Calculated properties

When monoclinic BaP3 [C2/m] is calculated with r2SCAN+rVV10, the modulus of rigidity is 26.9 GPa, the Young's modulus is 68.0 GPa, the lateral contraction ratio ν is 0.27, the D_calc is 3.89 g/cc, the bulk modulus −V(∂P/∂V) is 47.6 GPa and the universal anisotropy index A^U is 0.21. We ran r²SCAN on NbMn4Rh [F-43m] and found that its modulus of rigidity is 83.3 GPa, its Young's modulus is 195 GPa, its lateral contraction ratio ν is 0.17, its D_calc is 8.20 g/cc, its bulk modulus −V(∂P/∂V) is 98.4 GPa and its universal anisotropy index A^U is 0.00. We ran r²SCAN on tetragonal ZnNi9Fe2 [P4/mmm] and found that its modulus of rigidity is 99.7 GPa, its Young's modulus is 257 GPa, its lateral contraction ratio ν is 0.29, its D_calc is 8.97 g/cc, its bulk modulus −V(∂P/∂V) is 204 GPa and its universal anisotropy index A^U is 1.0. We ran r²SCAN on hexagonal Hf4ZnC2Bi [P-6m2] and found that its modulus of rigidity is 74.6 GPa, its Young's modulus is 188 GPa, its lateral contraction ratio ν is 0.26, its D_calc is 12.2 g/cc, its bulk modulus −V(∂P/∂V) is 131 GPa and its universal anisotropy index A^U is 0.13. When Sr3Co2TaO9 [C2] is calculated with r2SCAN+U, the modulus of rigidity is 75.5 GPa, the Young's modulus is 193 GPa, the lateral contraction ratio ν is 0.28, the D_calc is 6.45 g/cc, the bulk modulus −V(∂P/∂V) is 143 GPa and the universal anisotropy index A^U is 0.39. When CuBSeS [Cc] is calculated with r²SCAN, the modulus of rigidity is 60.6 GPa, the Young's modulus is 154 GPa, the lateral contraction ratio ν is 0.27, the D_calc is 4.99 g/cc, the bulk modulus −V(∂P/∂V) is 109 GPa and the universal anisotropy index A^U is 0.57. We ran r²SCAN on rhombohedral ScAuS2 [R-3m] and found that its modulus of rigidity is 18.5 GPa, its Young's modulus is 51.2 GPa, its lateral contraction ratio ν is 0.38, its D_calc is 5.59 g/cc, its bulk modulus −V(∂P/∂V) is 59.5 GPa and its universal anisotropy index A^U is 7.0. When orthorhombic Rh2B [Pnma] is calculated with r²SCAN, the modulus of rigidity is 57.2 GPa, the Young's modulus is 158 GPa, the lateral contraction ratio ν is 0.38, the D_calc is 10.4 g/cc, the bulk modulus −V(∂P/∂V) is 217 GPa and the universal anisotropy index A^U is 2.1. We ran r²SCAN on B31 RhSi and found that its modulus of rigidity is 105 GPa, its Young's modulus is 270 GPa, its lateral contraction ratio ν is 0.29, its D_calc is 7.96 g/cc, its bulk modulus −V(∂P/∂V) is 204 GPa and its universal anisotropy index A^U is 0.56. In the lab, it shows a density of 8.071 g/cm³ (MnP type, X-ray density). We ran r²SCAN on tetragonal AlInCu2Se4 [I-4] and found that its modulus of rigidity is 26.8 GPa, its Young's modulus is 70.8 GPa, its lateral contraction ratio ν is 0.32, its D_calc is 5.27 g/cc, its bulk modulus −V(∂P/∂V) is 66.2 GPa and its universal anisotropy index A^U is 0.82. We ran r²SCAN on tetragonal Pt4Pd3Ir [I4/mmm] and found that its modulus of rigidity is 76.5 GPa, its Young's modulus is 208 GPa, its lateral contraction ratio ν is 0.36, its D_calc is 17.9 g/cc, its bulk modulus −V(∂P/∂V) is 248 GPa and its universal anisotropy index A^U is 0.44. When hexagonal Zr3GeC2 [P63/mmc] is calculated with r²SCAN, the modulus of rigidity is 116 GPa, the Young's modulus is 284 GPa, the lateral contraction ratio ν is 0.22, the D_calc is 6.64 g/cc, the bulk modulus −V(∂P/∂V) is 171 GPa and the universal anisotropy index A^U is 0.02.